{"formula": "monoclinic lithium gadolinium tetraphosphate (LiGdP4O12)", "sg": "C2/c", "xc": "DFT-r2SCAN", "Gd magnetic moment [Bohr magnetons]": 6.88}
{"formula": "tetragonal MnZr8", "sg": "I4/mmm", "xc": "DFT-r2SCAN", "Mn magnetic moment [Bohr magnetons]": 4.16}
{"formula": "orthorhombic chromium niobate (CrNbO4)", "sg": "Pbcn", "xc": "r2SCAN+U", "Cr magnetic moment [Bohr magnetons]": 2.44, "Nb magnetic moment [Bohr magnetons]": 0.03}
{"formula": "monoclinic ZnRh2Ni2", "sg": "C2/m", "xc": "DFT-r2SCAN", "Ni magnetic moment [Bohr magnetons]": 0.79, "Rh magnetic moment [Bohr magnetons]": 0.53}
{"formula": "trigonal ScCeI6", "sg": "P-31m", "xc": "r2SCAN+rVV10", "Ce magnetic moment [Bohr magnetons]": 1.03}
{"formula": "monoclinic SnTiRbCl6", "sg": "C2", "xc": "r2SCAN+U+rVV10", "Ti magnetic moment [Bohr magnetons]": 0.83}
{"formula": "CsK2PuF6", "sg": "R3", "xc": "DFT-r2SCAN", "Pu magnetic moment [Bohr magnetons]": 4.37}
{"formula": "tetragonal Zn2Ni9Ca", "sg": "P4/mbm", "xc": "DFT-r2SCAN", "Ca magnetic moment [Bohr magnetons]": -0.05}
{"formula": "orthorhombic Ga3FeV12", "sg": "Pmmm", "xc": "DFT-r2SCAN", "Fe magnetic moment [Bohr magnetons]": -1.71}
{"formula": "tetragonal GaInNi2Co2Mn2", "sg": "P-4m2", "xc": "DFT-r2SCAN", "Co magnetic moment [Bohr magnetons]": 1.36, "Ni magnetic moment [Bohr magnetons]": 0.52, "In magnetic moment [Bohr magnetons]": -0.06, "Ga magnetic moment [Bohr magnetons]": -0.07}
{"formula": "tetragonal Pt9PdCo2", "sg": "P4/mmm", "xc": "DFT-r2SCAN", "Co magnetic moment [Bohr magnetons]": 2.31, "Pd magnetic moment [Bohr magnetons]": 0.12}
{"formula": "PaTiBr6", "sg": "C2/m", "xc": "r2SCAN+U+rVV10", "Pa magnetic moment [Bohr magnetons]": 1.04, "Ti magnetic moment [Bohr magnetons]": 1.56}
{"formula": "rhombohedral Ni15Mg2Sr2", "sg": "R-3m", "xc": "DFT-r2SCAN", "Sr magnetic moment [Bohr magnetons]": -0.05, "Mg magnetic moment [Bohr magnetons]": -0.03}
{"formula": "Co5IrGa6", "sg": "Cmmm", "xc": "DFT-r2SCAN", "Ir magnetic moment [Bohr magnetons]": -0.04}
{"formula": "rhombohedral Ag2F3", "sg": "R-3c", "xc": "DFT-r2SCAN", "Ag magnetic moment [Bohr magnetons]": 0.32, "F magnetic moment [Bohr magnetons]": 0.12}
{"formula": "monoclinic SnPu2Rb2Se6", "sg": "C2/m", "xc": "r2SCAN+rVV10", "Pu magnetic moment [Bohr magnetons]": 4.80, "Sn magnetic moment [Bohr magnetons]": 0.04}
{"formula": "bastnäsite (cerium fluorocarbonate)", "xc": "r2SCAN+U", "Ce magnetic moment [Bohr magnetons]": 0.95}
{"formula": "monoclinic MoCu3Cl9", "sg": "Cc", "xc": "r2SCAN+rVV10", "Mo magnetic moment [Bohr magnetons]": 1.01}
{"formula": "Ti2VCu", "sg": "P4/mmm", "xc": "DFT-r2SCAN", "Ti magnetic moment [Bohr magnetons]": 0.30, "Cu magnetic moment [Bohr magnetons]": 0.07}
{"formula": "monoclinic NpNaK2F6", "sg": "P21/c", "xc": "DFT-r2SCAN", "Np magnetic moment [Bohr magnetons]": 3.42}
{"formula": "tetragonal Pt3Pd4Ni", "sg": "I4/mmm", "xc": "DFT-r2SCAN", "Ni magnetic moment [Bohr magnetons]": 1.24}
{"formula": "Na3U2TiS6", "sg": "C2/m", "xc": "DFT-r2SCAN", "U magnetic moment [Bohr magnetons]": 2.32, "Ti magnetic moment [Bohr magnetons]": 1.25}
{"formula": "monoclinic NpNa2I8", "sg": "C2/m", "xc": "r2SCAN+rVV10", "Np magnetic moment [Bohr magnetons]": 3.11}
{"formula": "orthorhombic Co7Fe", "sg": "Fmmm", "xc": "DFT-r2SCAN", "Fe magnetic moment [Bohr magnetons]": 2.91}